[HSE] Ni4Sr3Sb4 (#121), neutral vacancy on the Ni sublattice, 33-atom supercell: electronic density of states near the Fermi level (within about 0.4 eV) = 0.391 states/eV per atom
[MVS] AgIrBa2N (#123), neutral vacancy on the Ir sublattice, 30-atom supercell: electronic density of states near the Fermi level (within about 0.4 eV) = 0.465 states/eV per atom
[HSE] SnGaZn2Pd4 (#123), neutral Pd antisite on the Zn site (14-fold site), 32-atom supercell (remark: doubtful: the average over energy may be far from the value at the Fermi level itself, and can even change the other way): electronic density of states near the Fermi level (within about 0.4 eV) = 0.283 states/eV per atom
[HSE] Ru2CuAl3 (P4/nmm): electronic density of states near the Fermi level (within about 0.4 eV) = 0.226 states/eV per atom
[r²SCAN] ordered Nb2BSn0.5Ge0.5 (#187): electronic density of states near the Fermi level (within about 0.4 eV) = 0.444 states/eV per atom
[AM05] TaW2Mo (Fm-3m), neutral Ta vacancy, 32-atom cell: electronic density of states near the Fermi level (within about 0.4 eV) = 0.593 states/eV per atom
[GGA-PBEsol] MgTaIr2 (P4/mmm), neutral Ir vacancy, 32-atom cell: electronic density of states near the Fermi level (within about 0.4 eV) = 0.577 states/eV per atom
[HISS] CoAl6Ge2 (P31m): electronic density of states near the Fermi level (within about 0.4 eV) = 0.199 states/eV per atom
[r²SCAN] Zr8C3N2 (#12), neutral O at an interstitial site, 26-atom supercell: electronic density of states near the Fermi level (within about 0.4 eV) = 0.354 states/eV per atom
[r²SCAN] Al16Pt7Ti6 (#225), Nb-for-Ti substitution, 1 in every 6 substituted: electronic density of states near the Fermi level (within about 0.4 eV) = 0.297 states/eV per atom
[r²SCAN] C15 Os2Th: electronic density of states near the Fermi level (within about 0.4 eV) = 0.900 states/eV per atom
[HSE12s] CuAgS6 (#2), neutral vacancy on the S sublattice (next to 2 Cu and 1 S), 32-atom supercell: electronic density of states near the Fermi level (within about 0.4 eV) = 0.272 states/eV per atom
[r²SCAN] PdScY (#157), neutral vacancy on the Pd sublattice (9-fold site), 27-atom supercell: electronic density of states near the Fermi level (within about 0.4 eV) = 1.087 states/eV per atom
[GGA-PBEsol] Cu3Au-type Mn3Ge, Co-for-Mn substitution, 1 in every 24 substituted: electronic density of states near the Fermi level (within about 0.4 eV) = 1.146 states/eV per atom, spin polarization around the Fermi energy = 40.46 %, total magnetic moment per cell = 41.48 μ_B, largest local magnetic moment (spin contribution) = 1.897 μ_B
[BEEF-vdW] ZnAu9Mg2 (#123), neutral vacancy on the Au sublattice (site 1 of 4), 24-atom supercell: electronic density of states near the Fermi level (within about 0.4 eV) = 0.270 states/eV per atom
[LDA] IrRuMo3W3 (#146), neutral Ru antisite on the Ir site, 32-atom supercell: electronic density of states near the Fermi level (within about 0.4 eV) = 1.019 states/eV per atom
[r²SCAN] Sc2GeTe (#166), neutral vacancy on the Sc sublattice, 28-atom supercell: electronic density of states near the Fermi level (within about 0.4 eV) = 0.329 states/eV per atom
[r²SCAN] CoPtNi2 (I4/mmm), Fe substituting for Co, 1 in 8: electronic density of states near the Fermi level (within about 0.4 eV) = 0.953 states/eV per atom, spin polarization around the Fermi energy = -70.84 %, total magnetic moment per cell = 33.36 μ_B, largest local magnetic moment (spin contribution) = 3.271 μ_B
[vdW-DF] Au2PtIrBa6 (#146): electronic density of states near the Fermi level (within about 0.4 eV) = 0.621 states/eV per atom
[MS-PBEl] A15 AuV3, As-for-Au substitution, 1 in every 8 substituted: electronic density of states near the Fermi level (within about 0.4 eV) = 1.198 states/eV per atom
[mBEEF] Pd2AuAgSn4 (P2/m): electronic density of states near the Fermi level (within about 0.4 eV) = 0.351 states/eV per atom
[GGA-PBEsol] CuZrSi2 (#129), Au-for-Cu substitution, 1 in every 8 substituted: electronic density of states near the Fermi level (within about 0.4 eV) = 0.375 states/eV per atom
[r²SCAN] TaHf2Se4Te2 (#156), neutral vacancy on the Ta sublattice, 36-atom supercell: electronic density of states near the Fermi level (within about 0.4 eV) = 0.243 states/eV per atom
[HSE] Be4HfZr (C2/m): electronic density of states near the Fermi level (within about 0.4 eV) = 0.452 states/eV per atom, energy of mixing ΔE_mix (reference states: Be2Hf and Be2Zr, both in space group P6/mmm) = 0.366 meV atom⁻¹
[r²SCAN] Ga4Fe (#229): electronic density of states near the Fermi level (within about 0.4 eV) = 0.289 states/eV per atom, spin polarization around the Fermi energy = 56.79 %, largest local magnetic moment (spin contribution) = 1.888 μ_B
[r2SCAN+SOC] Pt6Cu2Zn (Fmmm): electronic density of states near the Fermi level (within about 0.4 eV) = 0.775 states/eV per atom
[r²SCAN] Mo3V4 (#166), neutral vacancy on the Mo sublattice (next to 8 V), 28-atom supercell: electronic density of states near the Fermi level (within about 0.4 eV) = 0.943 states/eV per atom
[r2SCAN-L] Al4AuPd3Ca4Ge4 (#160): electronic density of states near the Fermi level (within about 0.4 eV) = 0.409 states/eV per atom
[AM05] In2Ti6N (#164): electronic density of states near the Fermi level (within about 0.4 eV) = 1.142 states/eV per atom
[HSEsol] ZnCaF5 (#15), Hg-for-Zn substitution, 1 in every 4 substituted: electronic density of states near the Fermi level (within about 0.4 eV) = 0.218 states/eV per atom
[LDA] Sc5Si3 (#193), neutral vacancy on the Sc sublattice (15-fold site), 32-atom supercell: electronic density of states near the Fermi level (within about 0.4 eV) = 0.779 states/eV per atom
[optPBE-vdW] In2Ba4O (#11), B-for-O substitution, 1 in every 4 substituted: electronic density of states near the Fermi level (within about 0.4 eV) = 0.824 states/eV per atom